First-principles data

Crystal	Symmetry	Case	Theory	Remark	Result
ZrTaTi6Si8	Pmm2	-	PBE	doubtful: it includes the strain energy of another functional's geometry	energy of formation -0.5 eV/atom
SrMgS2	R-3m	+2% uniaxial strain along [11-20]	PET-MAD-S 1.6 (machine-learned potential)	-	lowest optical phonon at the zone centre (negative if imaginary) 128.4 cm⁻¹
W2MoReS8	Pmm2	-0.75% uniaxial strain along [100]	r²SCAN	-	density of states within about 0.4 eV of the Fermi level 0.215 states/eV per atom
L1₀-ordered AuAg	-	ε_[100] = -1.5%, uniaxial	EAM (force field)	without LO-TO splitting	top optical phonon 156 cm-1
LiInO2	Cmmm	-	PBE	-	bulk modulus 69 GPa
GaBAs2	R3m	-	vdW-DF-C09	-	volume 18 Å³/atom
ordered Sc0.5Al0.5N	P4/mmm	biaxial ε∥ = +0.8%, (100) plane	PBEsol	-	energy relative to the unstrained cell 2.109 meV/atom; mean in-plane stress, positive in tension 4.196 GPa
MgCd3Zn2S6	P3m1	-1% biaxial strain in the (0001) plane	PBE	-	volume 23 Å³/atom
W3NbS7Se	P3m1	+1% biaxial strain in the (0001) plane	GFN1-xTB (tight binding)	-	calculated band gap 0.0 eV
ZrSSe	-	sheet	optB88-vdW	doubtful	ionization energy 6.1 eV
TiV3O8	P2/m	-	PBEsol	-	volume 10 Å³/atom
ordered In0.75Ga0.25Te	P3m1	biaxial ε∥ = +2%, (0001) plane	PBE+D3(BJ)	-	lattice constant a 4.335 Å; lattice constant c 17.15 Å; density 5.501 g/cm³; mean distance to the nearest neighbour 2.774 Å; shortest distance from Ga to its first shell of neighbours 2.630 Å; longest distance from Ga to its first shell of neighbours 2.762 Å
NbSiC2	P6_3mc	-	r²SCAN	without LO-TO splitting	top optical phonon 715 cm-1
Sn2CGe	P-4m2	-	PBEsol	-	lowest optical phonon at the zone centre (negative if imaginary) 68.14 cm⁻¹
HfMoN2	P-6m2	-	PBE	without LO-TO splitting	top optical phonon 520 cm-1
TaNbV2Ni2	Amm2	-	PBE	-	lattice constant a 8.072 Å; lattice constant b 4.907 Å; lattice constant c 8.511 Å
TiAl3	Pmm2	-	PBEsol	-	volume 16 Å³/atom
TiMoAl4	F222	-	PBE	-	net moment 0.2 μB/atom
CdZn5O6	Cm	-3% biaxial strain in the (010) plane	HSE06@PBE	-	calculated band gap 2.1 eV
CdZrO3	Pm-3m	-	MACE-MPA-0 (machine-learned potential)	-	energy of formation -2.2 eV/atom
SnNiPF	P4/mmm	under an applied pressure of 8 GPa	LDA	-	volume 15 Å³/atom
Mg2SSe	P3m1	-	PBEsol	-	lowest optical phonon at the zone centre (negative if imaginary) 69.44 cm⁻¹
In4GaAl2P7	R3m	-	MACE-MPA-0+D3(BJ) (machine-learned potential)	-	volume 23 Å³/atom
InGa3TeSe3	P3m1	biaxial ε∥ = -1.5%, (0001) plane	PBE+D3(BJ)	-	volume 26 Å³/atom
Na2PbO2	P212121	-	PBEsol	-	lowest optical phonon at the zone centre (negative if imaginary) 38.06 cm⁻¹
InGaN2	Cm	+3% uniaxial strain along [100], other dimensions held	PBE	-	mean distance to the nearest neighbour 2.041 Å; shortest distance from In to its first shell of neighbours 2.150 Å; longest distance from In to its first shell of neighbours 2.216 Å
ordered CdS0.5Se0.5	-	2D sheet	optB88-vdW	doubtful	ionization energy 5.1 eV
TaW2N3	Cm	-	r²SCAN	-	density of states within about 0.2 eV of the Fermi level 0.421 states/eV per atom
NaCuInS3	Imm2	-	PBE+D4	doubtful: the cell isn't fully relaxed	volume 20 Å³/atom
TiTaGe2	Pmm2	-	PET-OMAD-S (machine-learned potential)	-	shear modulus (Hill average) 64.99 GPa; Young's modulus (Hill average) 170.3 GPa
Mg2GeO4	P-3m1	-	PBE	-	hole mass (harmonic mean over directions) 4.615 m_e
BaNi2N2O8	R-3	-	CHGNet 0.3.0 (machine-learned potential)	-	lowest optical phonon at the zone centre (negative if imaginary) -161.0 cm⁻¹